Computed values

Crystal & Functional & Remark & Result \\
\hline
Fm-3m Au(100) on Fm-3m PbTe(100) & r²SCAN+rVV10 & this method failed a lab check: work of separation & work of separation 1.17 J/m^2 \\
SnSe(100) [Pnma]/OsP$_{2}$(010) [Pnnm] interface & r²SCAN+rVV10 & - & work of separation 0.775 J/m^2; shortest distance across the interface 2.40 Å; interface dipole potential -1.19 eV \\
NbN(100) [Fm$\bar{3}$m]/BaZnF$_{4}$(010) [Cmc2$_{1}$] interface & r²SCAN+rVV10 & this method failed a lab check: work of separation & work of separation 0.503 J/m^2 \\
MgMoO$_{4}$(110) [C2/m]/BeO(10$\bar{1}$0) [P6$_{3}$mc] interface & r²SCAN+rVV10 & - & work of separation 0.986 J/m^2; shortest distance across the interface 1.70 Å; interface dipole potential -1.12 eV \\
Au(111) [Fm$\bar{3}$m]/LiI(100) [Fm$\bar{3}$m] interface & r²SCAN+rVV10 & this method failed a lab check: work of separation & work of separation 0.485 J/m^2 \\
MnIr(110) [P4/mmm]/TmMg(110) [Pm$\bar{3}$m] interface, coincidence cell 4 & r²SCAN+rVV10 & - & work of separation 3.63 J/m^2; shortest distance across the interface 2.58 Å; work function of MnIr minus that of TmMg 1.07 eV \\
Pb(111)/ZrO2-terminated BaZrO$_{3}$(001) stack & r²SCAN+rVV10 & this method failed a lab check: a work of adhesion's change between two substrates & work of separation 0.560 J/m^2; min(W$_{sep}$, 2γ_metal) 0.562 J/m^2; wetting angle 78.0 ° \\
C2/m Ga4GeO8(20-1) on P63mc PbI2(0001) [4H polytype] & r²SCAN+rVV10 & - & work of separation 0.213 J/m^2; shortest distance across the interface 2.61 Å; interface dipole potential 0.151 eV \\
MnTe(11$\bar{2}$0) [P6$_{3}$/mmc]/ZrGeO$_{4}$(112) [I4$_{1}$/a] interface, coincidence cell 2 & r²SCAN+rVV10 & - & work of separation 1.06 J/m^2; shortest distance across the interface 2.00 Å; interface dipole potential 0.304 eV \\
R-3m GaGeTe(0001) on Pm-3m BaSnO3(100) & r²SCAN+rVV10 & - & work of separation 0.378 J/m^2; shortest distance across the interface 3.24 Å; interface dipole potential -0.518 eV \\
PtSn(10$\bar{1}$0) [P6$_{3}$/mmc]/Pd(100) [Fm$\bar{3}$m] interface & r²SCAN+rVV10 & - & work of separation 3.01 J/m^2; shortest distance across the interface 2.54 Å; work function of PtSn minus that of Pd -0.648 eV \\
F-43m CdSe(110) on R-3m CuGaO2(01-12) & r²SCAN+rVV10 & - & work of separation 0.770 J/m^2; shortest distance across the interface 2.44 Å; interface dipole potential 0.282 eV \\